Simulation summary

Q: What does DFT-r2SCAN give for NaLi$_5$H$_4$At$_2$ (space group C222)?
A: The lattice parameter a is 5.913 Å, the b-axis length is 11.06 Å, the lattice constant c is 5.928 Å, the calculated density is 4.128 g/cm^3 and the mean NN distance is 2.261 Å.

Task: estimate the DFT-r2SCAN result for MgCuO2 (space group Cmme).
Answer: lattice parameter a 6.025 Å, b-axis length 8.224 Å, lattice constant c 3.024 Å, calculated density 5.313 g/cm^3 and mean NN distance 2.006 Å

Q: What does DFT-PBEsol give for AgSbF6 (space group R-3) (remark: doubtful)?
A: The lattice parameter a is 5.687 Å and the lattice constant c is 15.14 Å.

Task: estimate the DFT-r2SCAN result for CsAlS$_2$ (space group Ama2).
Answer: lattice parameter a 5.843 Å, b-axis length 12.72 Å, lattice constant c 7.485 Å, calculated density 2.675 g/cm^3, mean NN distance 2.579 Å and S–neighbour distance averaged over the 2 closest atoms 2.257 Å

Task: estimate the DFT-r2SCAN result for wurtzite beryllium sulfide (at 4 GPa).
Answer: lattice parameter a 3.392 Å, lattice constant c 5.597 Å, calculated density 2.446 g/cm^3, mean NN distance 2.082 Å, minimum distance from S to its nearest neighbors 2.082 Å and first-shell S bond distance (max.) 2.091 Å
Experiment gives BeS (ZnS type, F-43m) at ambient pressure a density of 2.36 g/cm³.

Task: estimate the DFT-r2SCAN result for In7P2As3Sb2 (space group R3m) (-0.75% uniaxial strain along [1-100]).
Answer: lattice parameter a 4.348 Å, lattice constant c 75.17 Å, calculated density 5.370 g/cm^3, mean NN distance 2.633 Å, minimum distance from P to its nearest neighbors 2.565 Å and first-shell P bond distance (max.) 2.633 Å

Task: estimate the DFT-r2SCAN result for KLiPdCl$_6$ (space group P312).
Answer: lattice parameter a 6.326 Å, lattice constant c 6.947 Å, calculated density 2.519 g/cm^3, mean NN distance 2.443 Å, minimum distance from Cl to its nearest neighbors 2.333 Å and first-shell Cl bond distance (max.) 2.527 Å

Q: What does DFT-r2SCAN give for BaCaBiF (space group P4/nmm)?
A: The lattice parameter a is 4.994 Å, the lattice constant c is 9.819 Å, the calculated density is 5.497 g/cm^3 and the mean NN distance is 2.950 Å.

Task: estimate the DFT-r2SCAN result for yttrium orthoaluminate (YAlO$_3$) (space group P3m1).
Answer: lattice parameter a 3.306 Å, lattice constant c 6.443 Å, calculated density 4.462 g/cm^3, mean NN distance 1.952 Å, minimum distance from Al to its nearest neighbors 1.757 Å and first-shell Al bond distance (max.) 1.926 Å
In experiments on YAlO3 (Pnma), the density is 5.37 g/cm³ (298 K, Ce-activated).

Task: estimate the DFT-r2SCAN result for ZnPbP$_2$ (space group I$\bar{4}$2d) ((001) in-plane biaxial strain of +2%).
Answer: lattice parameter a 5.854 Å, lattice constant c 11.37 Å, calculated density 5.704 g/cm^3, mean NN distance 2.457 Å, minimum distance from Pb to its nearest neighbors 2.635 Å and first-shell Pb bond distance (max.) 2.635 Å

Q: What does DFT-PBEsol give for trigonal yttrium oxyfluoride?
A: The lattice parameter a is 3.774 Å, the lattice constant c is 18.82 Å, the calculated density is 5.317 g/cm^3, the mean NN distance is 2.305 Å and the Y–neighbour distance averaged over the 8 closest atoms is 2.334 Å.
Experimentally, it has a = 3.797, c = 18.89 Å (rhombohedral, hexagonal axes, stoichiometric) and a density of 5.23 g/cm³ (rhombohedral, powder, X-ray density, X-ray diffraction).

Task: estimate the DFT-HSE06 result for Ga3AlN4 (space group R3m) (+1.6% uniaxial strain along [11-20]).
Answer: lattice parameter a 3.156 Å, lattice constant c 30.87 Å, calculated density 5.407 g/cm^3, mean NN distance 1.923 Å, minimum distance from Ga to its nearest neighbors 1.939 Å and first-shell Ga bond distance (max.) 1.960 Å

Task: estimate the DFT-r2SCAN result for Al$_3$BN$_2$As$_2$ (space group Cm).
Answer: lattice parameter a 12.48 Å, b-axis length 3.411 Å, lattice constant c 5.893 Å, calculated density 4.009 g/cm^3, mean NN distance 1.888 Å and conventional unit cell angle β 117.1 degrees

Q: What does DFT-r2SCAN give for SrBeSbH (space group P3m1)?
A: The lattice parameter a is 4.238 Å, the lattice constant c is 4.931 Å, the calculated density is 4.750 g/cm^3, the mean NN distance is 1.983 Å and the Sb–neighbour distance averaged over the 3 closest atoms is 2.525 Å.

Task: estimate the DFT-r2SCAN result for rocksalt strontium oxide.
Answer: lattice parameter a 5.169 Å, calculated density 4.982 g/cm^3, mean NN distance 2.585 Å, minimum distance from O to its nearest neighbors 2.585 Å and first-shell O bond distance (max.) 2.585 Å
Experiment gives SrO (Fm-3m) a = 5.15 Å (rock salt) and a density of 5.1 g/cm³ (rock-salt).

Task: estimate the DFT-r2SCAN result for BaLuO$_6$Br (space group P312) (at 9 GPa).
Answer: lattice parameter a 5.347 Å, lattice constant c 5.176 Å, calculated density 6.325 g/cm^3, mean NN distance 1.906 Å, minimum distance from O to its nearest neighbors 1.774 Å and first-shell O bond distance (max.) 1.774 Å